First-principles data

- hcp-Ru STGB (101̄2)[12̄10] with In solute, solute concentration at the boundary of 1 atom/0.69 nm²: RPBE (remark: only its sign in r2SCAN was checked against measurements) change in ideal work of separation per segregant atom, Rice-Wang thermodynamic model, segregant remaining at its as-fractured site (negative if embrittling) -0.71 eV
- the aqueous cleavage of the Si-Si bond of Si(SiH3)2(OH)-SiH3 (a cluster model of silicon) by water (helped by F⁻), 3 further explicit waters, etchant at 1 mol/L, direct path with no adduct: LC-ωPBE-D3(BJ)/SMD//B3LYP-D4 (remark: this method missed its lab check; the change with temperature is unreliable) log10 k (Eyring, per bond, k in s⁻¹, 80 °C, 1 M etchant) -3.8
- gas-phase dissociative electron attachment e⁻ + i-C3F7 → CF3CCF3⁻ + F, parent molecule: heptafluoroisopropyl radical: B2GP-PLYP-D3(BJ)//ωB97X-D3(BJ) (remark: not checked against measurements) thermochemical threshold at 0 K 2.05 eV
- sapphire (alumina), Sb incorporated on the Al sublattice (Sb_Al), charge -1, spin 1/2, about C3 symmetry, nucleus: O with 4 Al at 1.88 to 2.00 Å, 2.93 Å from the atom with the most spin, mean of 3 alike: r2SCAN on HSE06 geometries ¹⁷O quadrupole coupling constant 2.24 MHz, local spin population from Voronoi analysis 0.052 electrons
- gas-phase reaction La(iPr)3 → La(iPr)2 + iPr: a collision-limit estimate on PBE0-D3(BJ) (remark: not checked against measurements) log10 of the upper limit to the high-pressure-limit rate constant (s⁻¹) at 200 °C -6.5, log10 of the upper limit to the high-pressure-limit rate constant (s⁻¹) at 300 °C -1.9, log10 of the upper limit to the high-pressure-limit rate constant (s⁻¹) at 400 °C 1.4
- bare Mo(110) surface, reaction Mo(NtBu)2(NMe2)2 → Mo(NtBu)(NMe2)2* + NtBu* (Mo(NtBu)2(NMe2)2 = bis(tert-butylimido)bis(dimethylamido)molybdenum) at a full inhibitor layer of bis(dimethylamino)dimethylsilane (bound by SiMe2(NMe2)2 → SiC6H17N2* + ½ H2; 2.0 per nm²), less one molecule per cell,, 1.54 nm² supercell: optB88-vdW//r2SCAN+rVV10 (remark: not checked against measurements; an unconfirmed saddle; the inhibitors move aside, over an unknown barrier) E_TS relative to the separated reactants -1.30 eV, activation barrier from the adsorbed state 0.19 eV, increase in TS energy caused by the inhibitor, relative to the uninhibited surface, each at its best site 2.92 eV
- Si-doped polar orthorhombic (Pca2_1) ZrO₂ with Si on 6.25% of the cation sites and uncompensated vacancies on 3.12% of the O sites, zero external stress, single Zr₃₀Si₂O₆₂ SQS cell, concerted ferroelectric switching by O migration across the cation layers via Pbcm: r2SCAN+rVV10 cell volume per cation at the saddle point 33.09 Å^3, calculated E_gap (at the transition state) 1.31 eV
- pristine Ir(111), N atom (in C4H13NSi2; bonded to H and 2 Si, and to Ir of the surface) of reacted SiMe3(NHSiMe3) (split into C4H13NSi2 (on Ir) and 2 × CH3 (on Ir)), coverage 0.98 × 10¹⁴ cm⁻²: RPBE ΔSCF on r2SCAN+rVV10 geometries (remark: its lab check passed, but had no case like this; other products may be lower) N 1s core-electron binding energy (CEBE) from E_F on a scale anchored to one measured line 398.04 eV
- Ta (tantalum) [No. 229], substitutional Cu impurity (Cu_Ta): r2SCAN + defect scattering theory specific residual resistivity (dilute limit) 4.36 μΩ cm per at.%
- interstitial H in a non-crystalline In-Ga-Zn mixed oxide (In:Ga:Zn = 4:2:3 by moles of metal), simulation cell of 168 atoms, sample ID 1: r²SCAN (remark: a learned potential made the glass; not checked against measurements; the RPA puts such levels lower in energy) (+1/-1) transition level below the conduction band minimum (most stable site for each charge state, hydride only for charge -1) -1.20 eV
- gas-phase dissociative electron attachment e⁻ + RhCp(C2Me2)(CO) → RhCp(CO)⁻ + MeC≡CMe, C2Me2: 2-butyne: PBE0-D3(BJ)//ωB97X-D3(BJ) (remark: not checked against measurements) thermochemical threshold at 0 K 0.44 eV
- second transition state of In-Sb bond rupture in the wet etching of InSb by aqueous OH⁻ (cluster model InCl₂(H₂O)-SbH₂), 3 further explicit waters, etchant at 1 mol/L, hydrolysis; at this point: H transfer: ωB97M-V/SMD//B3LYP-D4 WBI(In–Sb_leaving) 0.04, IAO charge on the central In atom 1.32 e, leaving-antimony IAO charge -0.19 e
- wurtzite AlN with 8.33% of the anions replaced by P, relaxed lattice, Al₄₈P₄N₄₄ simulation cell, single ferroelectric domain: GGA-PBEsol (remark: not checked against measurements) elastic stiffness C11 339 GPa, elastic stiffness C12 129 GPa, elastic stiffness C13 96 GPa, elastic stiffness C33 333 GPa, elastic stiffness C44 98 GPa
- hydrogenated amorphous silicon (a-Si:H) containing 10% hydrogen (H₁₂Si₁₀₈ supercell), one CO2 molecule, guest stationary in the most stable position of one cell, its centre 2.8 Å from the nearest atom of the empty glass, nearest guest–host pair O–Si at 2.87 Å: r2SCAN+rVV10 (remark: a learned potential made the glass; for the intact gas, which may also react with the glass) harmonic wavenumber ν̃ of the 7th highest guest mode in a rigid glass matrix 140 cm-1, harmonic wavenumber ν̃ of the 8th highest guest mode in a rigid glass matrix 120 cm-1, harmonic wavenumber ν̃ of the 9th highest guest mode in a rigid glass matrix 100 cm-1
- reaction of SiCl₄ with HN(CH₃)₂ to form SiCl₃N(CH₃)₂ and HCl in the gas phase: transition-state theory with Eckart tunneling on CCSD(T)//ωB97X-D3(BJ) (remark: the same calculation in ωB97M-V missed its lab check on rates) base-10 logarithm of the limiting high-pressure rate constant k_∞ in cm³ molecule⁻¹ s⁻¹ at 100 °C -19.8, base-10 logarithm of the limiting high-pressure rate constant k_∞ in cm³ molecule⁻¹ s⁻¹ at 200 °C -18.7, base-10 logarithm of the limiting high-pressure rate constant k_∞ in cm³ molecule⁻¹ s⁻¹ at 300 °C -18.0, base-10 logarithm of the limiting high-pressure rate constant k_∞ in cm³ molecule⁻¹ s⁻¹ at 400 °C -17.4
- In₂O₃ glass, reaction In-O + H2O → In-OH + H-O of one molecule with one In-O bond, attack at the In of one InO6 unit, on a typical 2.23 Å bond whose leaving O is shared by 4 In at 101°, 103° and 114° to it: r2SCAN on r2SCAN+rVV10 geometries (remark: not checked against measurements; a learned potential made the glass; other bonds change too; the search is unsure in glasses with a metal; includes a lasting rearrangement of the glass) pre-reaction complex (PRC) formation energy from the free gas molecule and the empty glass host 0.18 eV